DFT results

Task: estimate the transition-state theory on rev-vdW-DF2//r²SCAN+rVV10 (no better than guessing on published processes) result for the initial uptake of tricarbonyl(trimethylenemethane)ruthenium after the inhibitor benzenethiol (100 Pa; a full layer wherever it stays) on bare Ru(0001) vs. a-SiO₂ (4.1 OH/nm²) (precursor at 10 Pa) (remark: this method missed its lab check on sticking probabilities; first steps on ideal surfaces, not a film's selectivity; one patch of a glass that a learned potential made; the limits are for a further step that takes 1 s or no time; the reference surface relaxed to a lower form; the slab has a lower form; this approach missed its lab check on selectivity; uptake on Ru(0001) is rough).
Answer: lower bound on log10 of the ratio of uptake rates, Ru(0001) to SiO₂, at 250 °C -4.5, lower bound on log10 of the ratio of uptake rates, Ru(0001) to SiO₂, at 350 °C -3.6, orders of magnitude by which uptake on Ru(0001) is faster than on SiO₂ at 250 °C, upper limit -2.1 and orders of magnitude by which uptake on Ru(0001) is faster than on SiO₂ at 350 °C, upper limit 0.4